DFT results

formula; space group; system; theory; remark; result
W₂MoO₉; Cmmm; (001) plane strained biaxially by -0.75%; PBEsol; doubtful: the gap is so narrow that the bands may be inverted; electron effective mass 0.22 m_e
CsY₂CuS₄; Cmcm; -; r2SCANh; -; calculated band gap 1.85 eV
YAl₂InN₄; Pmm2; -; PBE; -; "density 5.782 g/cm³; mean distance to the nearest neighbour 2.121 Å; lattice constant a 3.097 Å; lattice constant b 4.609 Å; lattice constant c 6.312 Å; mean distance from the Al site to its 6 nearest neighbours 2.150 Å"
PdFe₂; P3̄m1; -; r2SCAN; doubtful: it includes the strain energy of another functional's geometry; formation energy 0.01 eV/atom
WMoTe₄; P6̄m2; -; r2SCAN+rVV10; -; volume 25.8 Å³/atom
WMo3S8; Pmm2; +5.4% shear strain between [100] and [010]; GFN1-xTB (tight binding); doubtful: it relaxed to a cell whose proportions differ from the given one's by over 8%; calculated band gap 1.02 eV
TaSiC₂; P3m1; -3% [112̄0] uniaxial strain; PET-OMat-S (machine-learned potential); -; volume 12.2 Å³/atom
NbGe2; I4/mmm; at 3 GPa; PBEsol; -; "density of states within about 0.2 eV of the Fermi level 0.301 states/eV per atom; mean Fermi velocity 7.012 10⁵ m/s"
Na₂TaNbO₆; Fm3̄m; -; PBEsol; -; volume 12.3 Å³/atom
Al₅P₂As₃; Cm; -; LDA; doubtful; electron effective mass 0.31 m_e
KCuH2O2; C2; -; PBEsol; -; volume 13.8 Å³/atom
Pb₄SeSTe₂; P2/m; -; PBEsol; -; "lattice constant a 7.613 Å; lattice constant b 4.400 Å; lattice constant c 7.620 Å; density 8.249 g/cm³; mean distance to the nearest neighbour 3.055 Å; β of the conventional cell 109.5 °"